Calculated properties

| Formula | Case | Functional | Remark | log₁₀ of the net reaction rate per surface site (s⁻¹) at 150 °C, side reactions ignored | log₁₀ of the net reaction rate per surface site (s⁻¹) at 250 °C, side reactions ignored | log₁₀ of the net reaction rate per surface site (s⁻¹) at 350 °C, side reactions ignored |
|---|---|---|---|---|---|---|
| a-SiO$_2$ (4.1 OH/nm²) | reaction Ru(dmbd)(CO)3 → Ru(dmbd)(CO)2* + CO (Ru(dmbd)(CO)3 = tricarbonyl(2,3-dimethylbutadiene)ruthenium) at a full inhibitor layer of butylphosphonic acid (bound by BuPO3H2 + OH* → PC4H10O3* + H2O; 3.4 per nm²), less one molecule per cell,, 1.45 nm² periodic slab, gas held at 10 Pa | transition-state theory on optB88-vdW//r2SCAN+rVV10 | not checked against measurements; a spectator ligand has slipped on or left its metal; from a constrained structure, not a true saddle; one patch of a glass that a learned potential made; the constraint may raise the top; the slab has a lower form; the true top may be higher; with estimated vibrations | -22.9 | -18.7 | -15.8 |